1. TiGeSi in F222, (110) surface plane, slab thickness = 4.2 Å: r²SCAN electronic density of states near the Fermi level (within about 0.2 eV) 0.349 states/eV per atom
2. CdIn in P4/nmm: PBE+D3 electronic density of states near the Fermi level (within about 0.2 eV) 0.398 states/eV per atom
3. IrPd$_2$NiSi$_2$ in P3m1, (11$\bar{2}$0) surface plane, slab thickness = 7.9 Å: GGA-PBE electronic density of states near the Fermi level (within about 0.2 eV) 0.545 states/eV per atom
4. ordered In$_{0.5}$Ga$_{0.5}$P$_{0.5}$Sb$_{0.5}$ in P3m1: PBE+D3(BJ) electronic density of states near the Fermi level (within about 0.2 eV) 0.156 states/eV per atom, ⟨v$_F$⟩ 3.461 10⁵ m/s